Task: estimate the HSE06 on r²SCAN geometries result for a Zn atom (bonded to 4 O; 3.80 Å from the defect) at an O vacancy holding one H (charge -1; as H on metal; the missing O was bonded to 1 Ga and 2 Zn; nearest metals Ga at 1.7 Å, Zn at 1.9 Å, Zn at 2.1 Å, Ga at 3.2 Å and Ga at 3.6 Å) in amorphous InGaZnO4 (remark: such values missed their lab check; a learned potential made the glass; it may ionize in a larger cell; metals trap two of the electrons, and in HSE06 such forms are almost never as stable as charge +1).
Answer: ⁶⁷Zn quadrupole coupling constant (C_Q) -16.9 MHz

Q: What does transition-state theory on optB88-vdW//r²SCAN+rVV10 give for tricarbonyl(trimethylenemethane)ruthenium adsorbed on a full inhibitor layer of acetic acid (bound by AcOH + OH* → C2H3O2* + H2O; 3.4 per nm²), less one molecule per cell, on amorphous SiO2 with 4.1 OH/nm² (lateral cell area 1.45 nm², under 10 Pa of gas) (remark: not checked against measurements; one patch of a glass that a learned potential made; the slab has a lower form; with estimated vibrations)?
A: The log₁₀ of the equilibrium fractional surface coverage of the undissociated molecule at 250 °C, reactions excluded is -6.8.

Task: estimate the RPBE on rescaled rev-vdW-DF2 geometries result for F incorporated interstitially just under the mixed Ni–Si termination of NiSi(111) (axes b < a < c, the most weakly bound atom of an adsorbed layer of 10.4 F atoms/nm² (8 per cell), with the others left on the surface, most stable site 2.15 to 4.3 Å deep) (remark: the same calculation in rev-vdW-DF2 missed its lab check on pure metals; a host atom moved far off its site; reference state: metastable, as a structure with a displaced host atom lies lower).
Answer: energy relative to adsorbed F 2.56 eV

Task: estimate the r²SCAN result for Ge solute atom in the [001]-tilt Σ5 (210) symmetric grain boundary of bcc Mo (Γ = 1/0.89 atoms/nm²) (remark: only its sign was checked against measurements).
Answer: free-surface minus interface segregation energy per solute atom (Rice-Wang, negative = embrittling), with the solute at its as-cleaved surface site -1.23 eV and areal change in separation energy caused by the solute, with no solute rearrangement to other sites on the fracture surface -0.22 J/m²